Calculated properties

According to r2SCAN, monoclinic Al2In4NSb2As3 (#6) has a V/N of 26.1 Å³/atom.

At the r2SCAN level, rhombohedral In3Ga2As2Bi3 (#160) shows a V/N of 31.8 Å³/atom.

At the r2SCAN level, orthorhombic TlRb2I3 (#71) (biaxial ε∥ = -0.75%, (001) plane) shows a V/N of 47.9 Å³/atom.

According to TM, tetragonal GaInNa2Se4 (#121) has a V/N of 28.0 Å³/atom.